Calculated properties

Mn₂SeTe in P2/m, no. 10 | PET-OMat-S (machine-learned potential) | volume: 22.3 Å³/atom